Computed values

Compound; Space group; Case; observed; Method; Remark; Result
Na8TiSiO8; P1; -; -; SevenNet-0 (machine-learned potential); -; average volume per atom 14 A^3/atom
SnHfSiO6; P2; -; -; PBEsol; -; ω_max(Γ) of the simulation cell 1038 1/cm
MgZnO2; R-3m; neutral O vacancy (V_O), 28-atom cell; -; PBE; -; "average outward movement of the atoms coordinating the defect site -0.072 Å; largest displacement magnitude among host-lattice atoms 0.253 Å"
Mn2Nb2O7; C2/m; -; -; PBEsol; not the ground state; "longitudinal acoustic velocity (polycrystalline average) 5.321 km/s; polycrystalline shear wave velocity 1.890 km/s; θD^el 266.5 K"
zinc-blende HgSe; F-43m; (110) surface, 17.4 Å film; HgSe (F-43m): ionisation energy = 5.8 eV (photoelectric threshold); r2SCAN; -; IP 5.5 eV
GeSiO4; Pc; (010)-oriented surface, 15.3 Å film; -; PBE+D3; doubtful: it includes the strain energy of another functional's geometry; γ_surf 1.7 J/m2
BaSi2; P6/mmm; (11-20)-oriented surface, 4.1 Å film; -; PW91; doubtful: it includes the strain energy of another functional's geometry; γ_surf 0.5 J/m2
CuAl4; Immm; (110)-oriented surface, 9.0 Å film; -; PW91; doubtful: it includes the strain energy of another functional's geometry; γ_surf 0.7 J/m2
NaLiTaVO6; R3; -; -; LDA; -; formation energy from the elements -2.8 eV atom⁻¹
LaAlO3; Imma; neutral Al vacancy (V_Al), 40-atom cell; -; PBEsol; doubtful; net μ_spin per cell 3 μ_B
anatase (TiO2); -; (100)-oriented surface, 5.7 Å film; TiO2 (anatase, I41/amd): electron affinity = 4.2 eV; HSEsol; -; EA 4.3 eV
Cd2SeTe; P-4m2; neutral Te antisite on the Se site (Te_Se), 32-atom cell, from the pure elements; -; PET-OMAD-S (machine-learned potential); -; formation enthalpy 0.4 eV